Calculations on hexagonal lanthanum oxysulfide with the Bethe-Salpeter equation for an X-ray absorption spectrum (on r²SCAN's bands) yield a Bethe–Salpeter O 1s photoabsorption cross section at the lowest-energy peak of 1.43 Mb.